Ag1 Sc1 Se2 (P2_12_12_1, orthorhombic) by sX-LDA => theoretical band gap 1.67 eV
As1 Cu1 Li1 Rb1 (P2_1/m, monoclinic), +3% biaxial strain in the (001) plane by HSE => theoretical band gap 1.19 eV